Calculations on (111) cleavage through a layer of substitutional In on Rh sites in Rh (No. 225) (4.0 In atoms/nm² (1 per 4 primitive surface cells), charge-neutral supercell, cleaved between atomic layers 2.19 Å apart) with RPBE on rescaled r²SCAN geometries (remark: the same calculation in r2SCAN missed its lab check; may be of another magnetic state) yield a change in relaxed ideal work of fracture per In atom (energy at the new surface minus that in the bulk, negative if embrittling) of -1.09 eV and a relaxed (W_sep − W_sep,pure)/W_sep,pure of -18.5 %.